First-principles data

Within r2SCAN+rVV10, Si on Mg's site in MgZnSe2 (space group P-4m2) (an ordered alloy) is found to have a r$_{min}$(Si–Se), charge state q = 0 of 2.42 Å and a silicon displacement from the lattice site in the 0 charge state of 1.56 Å. Within HSE06 on r2SCAN geometries, an In atom (bonded to 6 O at 2.11 to 2.29 Å) (the higher in coupling of 2 such) in indium gallium oxide (amorphous, 1 In per 2 Ga) (defect-free, quenched sample 5) (remark: such values missed their lab check, which had only other elements; a learned potential made the glass) is found to have a ¹¹⁵In nuclear quadrupole coupling constant (C_Q) of 213 MHz. Within DD-r2SCAN, a complex of H in an interstitial position and a Mg-on-Si substitution in 4H-carborundum (space group P6$_{3}$mc) (in its lowest form at each charge) (remark: not checked against measurements) is found to have a defect relaxation volume for q = 0 of 9.9 Å3, a biaxial strain coefficient of the formation energy, (001) plane, tensile strain positive, charge state q = 0 of -272 meV/%, a minimum ∂E$_{form}$/∂ε over orientations, uniaxial tension along [100] with lateral relaxation, charge state 0 of -141 meV/% and a maximum ∂E$_{form}$/∂ε over orientations, uniaxial tension along [100] with lateral relaxation, charge state 0 of -86 meV/%. Within r2SCAN meta-GGA, interstitial Ag in organosilicate glass (SiCOH) with a CH3/Si ratio of 2/3 (charge 0, mean over cells' lowest sites) (remark: not checked against measurements; the glass is a bond-switching model) is found to have a dissolution energy relative to bulk Ag of 2.63 eV and a dissolution energy with respect to a free Ag atom of -0.25 eV. Within harmonic transition-state theory on optB88-vdW//rev-vdW-DF2, the reaction MoCp2* → Mo(Cp)* + (Cp)* on Mo/N-terminated β-Mo2N(001) (remark: the same calculation in rev-vdW-DF2 missed its lab check on barriers; an adsorbate's ring lies on the surface, and has nearly left its metal) is found to have a log10 k$_{fwd}$ (s⁻¹) at 200 °C of 9.0, a log10 k$_{fwd}$ (s⁻¹) at 300 °C of 10.0 and a log10 k$_{fwd}$ (s⁻¹) at 400 °C of 10.6. gaseous P(SiH3) (name: (silyl)phosphorus) was studied in G0W0@ωB97X-D3(BJ)//ωB97X-D3(BJ) (remark: not checked against measurements), where its binding energy of occupied level 1 counted down from the HOMO, degenerate levels counted once equals 9.8 eV, its binding energy of occupied level 2 counted down from the HOMO, degenerate levels counted once equals 10.2 eV, its binding energy of occupied level 3 counted down from the HOMO, degenerate levels counted once equals 11.0 eV, its binding energy of occupied level 4 counted down from the HOMO, degenerate levels counted once equals 12.8 eV, its binding energy of occupied level 5 counted down from the HOMO, degenerate levels counted once equals 13.1 eV and its binding energy of occupied level 6 counted down from the HOMO, degenerate levels counted once equals 16.2 eV. V_O with added N near the a-HfO$_{2}$/a-SiO$_{2}$ interface (2.0 Å into the amorphous HfO2 from interface 1) was studied in r2SCAN meta-GGA (remark: one site in one model; a nearby site is lower; a lower state of another sort isn't counted; not checked against measurements), where its N binding energy at fixed charge state q = +1 (free-atom reference, positive = bound) equals 4.07 eV. Within PBEsol ΔSCF on r2SCAN+rVV10 geometries, an F atom (bonded to Ti of the surface) of reacted SiMe3F (split into C3H9Si (on Si and Ti) and F (on Ti)) on bare C54-TiSi2(001) (coverage 0.64 per nm²) (remark: not checked against measurements; the thin slab distorts; the surface is metastable, as it has a lower form; other products may be lower) is found to have a core-level F 1s binding-energy shift (relative to F bonded to Si in gaseous SiMe3F, after adding the adsorbate-free surface's work function) of -4.12 eV. Within r2SCAN+rVV10, a C atom (bonded to H, 2 C and Ru, and to Hf of the surface; one of 2 alike) of intact adsorbed RuCp2 on bare monoclinic-phase HfO$_{2}$ (001) substrate (coverage 0.95 per nm²) (remark: the surface is metastable, as it has a lower form; a bond of the surface opens) is found to have a C–H bond length of 1.08 Å, a shortest C-C bond distance of 1.43 Å, a maximum bond distance r$_{max}$(C–C) of 1.47 Å, a C–Ru bond length of 2.15 Å, an adsorbate–substrate bond distance d(C–Hf) of 2.67 Å and a vertical offset Δz from the highest non-H atom of the pre-adsorption surface of 1.7 Å. Within ωB97M-V//ωB97X-D3(BJ), the gas-phase dissociative electron attachment e⁻ + MnCp(CO)2(CNMe) → MnCp(CO)(CNMe)⁻ + CO (CNMe: methyl isocyanide) (remark: not checked against measurements; the double hybrid and the other functionals disagree; spin-contaminated) is found to have a thermodynamic threshold energy at 0 K of 0.86 eV. an α-In$_{2}$Se$_{3}$-type monolayer of GaInSSe$_{2}$ with Se-Ga-S-In-Se stacking from the bottom (the polar form is the one with its fourfold metal below, in a form with the polarity reversed, on its own relaxed lattice) was studied in r2SCAN+rVV10 (remark: not checked against measurements), where its relative energy with respect to the polar structure equals 589.06 meV per 5-atom cell. Within DD-r2SCAN, a vanadium-on-Al substitution in corundum (aluminum(III) oxide) (net spin 0 μB at charge +2 and 1 μB at charge +1) (remark: such barriers missed their lab check, and real ones can be far lower) is found to have a classical hole capture barrier at charge +1 from the configuration coordinate diagram of 0.07 eV and a Marcus barrier height for hole trapping at the defect with charge +1 of 0.04 eV. Within HISS, interstitial H near the interface of HfO$_{2}$/SiO$_{2}$ on Si(110) (6.5 Å into the Si from interface 1, the upper (110) face of Si against SiO2, bonded to 2 Si at charge +1, bonded to 1 Si at charge -1) (remark: one site in one model; the same calculation in HSE06 missed its lab check) is found to have a +1/-1 trap level above the silicon valence band edge of 1.06 eV. Within HSE06 on r2SCAN geometries, a Ga atom (bonded to 4 O; 2.86 Å from the defect) at an O vacancy (charge 0; the missing O was bonded to 3 In and 1 Ga; nearest metals In at 1.9 Å, In at 2.1 Å, In at 2.3 Å, Ga at 2.9 Å and Zn at 3.3 Å) in amorphous In-Ga-Zn oxide (In:Ga:Zn = 3:1:2) (remark: such values missed their lab check; a learned potential made the glass) is found to have a gallium-71 quadrupolar coupling C_Q of 28.9 MHz. Within r2SCAN meta-GGA, the Σ17 (410)[001] symmetric tilt grain boundary in fcc Cu (pulled along its normal at 0 K with the lateral lattice held, 54-site bicrystal 3.6 Å across at its narrowest with boundaries 12 Å apart, 450 eV cutoff, strain counted from the clean bicrystal's length) (remark: not fully relaxed) is found to have a centre-to-nearest-nucleus radius of the biggest void at 15% elongation of 2.8 Å and a greatest lateral slip between neighboring atoms at 15% applied strain of 1.1 Å. a lone Sb adatom on the Ru(0001)-(1×1)-H surface with H at the fcc sites was studied in transition-state theory on r2SCAN+rVV10 (remark: this method missed its lab check on barriers; the prefactor is assumed, and may be tenfold off), where its single-path hopping rate in the most favorable direction at 25 °C equals 3.9e-05 s⁻¹, its single-path hopping rate in the most favorable direction at 100 °C equals 0.14 s⁻¹, its single-path hopping rate in the most favorable direction at 250 °C equals 1700 s⁻¹ and its single-path hopping rate in the most favorable direction at 400 °C equals 340000 s⁻¹.